[r2SCAN] ordered Zr₀.₅Ti₀.₅Se₂ in P4̄m2, #115: theoretical band-gap energy = 0.24 eV
[HSE06@PBE] CdSbS2Br in C2/m: theoretical band-gap energy = 2.27 eV
[PBEsol] VOTe in Cmmm, #65, fixed VOSe cell: DOS within ~0.2 eV of EF = 0.460 states/eV per atom, spin polarization near the Fermi level = 34.81 %, max. atomic spin moment ms = 1.251 μB
[PBE] Ta₄Co₇Cu in C2/m, #12: DOS within ~0.4 eV of EF = 1.347 states/eV per atom